Simulation summary

When CGaW2 (R3m) is calculated with HSE06, the heat of formation is 0.1 eV/atom. We ran PET-OMat-S (machine-learned potential) on Al2RhSrZn (I4mm) and found that its heat of formation is -0.5 eV/atom. When CMo3NTa (Cm) is calculated with r²SCAN+SOC (remark: doubtful: it includes the strain energy of another functional's geometry), the heat of formation is -0.3 eV/atom. When ordered Sc0.4In0.4Al0.2N (R-3m) is calculated with PBEsol, the heat of formation is -0.9 eV/atom. When Ca2OS (R-3m) is calculated with MACE-MPA-0 (machine-learned potential), the heat of formation is -2.5 eV/atom. When Ca3O8Ta2 (R-3m) is calculated with WC, the heat of formation is -3.1 eV/atom. When CoCuPt (Imm2) is calculated with LDA (remark: doubtful: it includes the strain energy of another functional's geometry), the heat of formation is 0.0 eV/atom. When Mn6AlGaN2 (Fm-3m) is calculated with r2SCAN, the heat of formation is -0.4 eV/atom.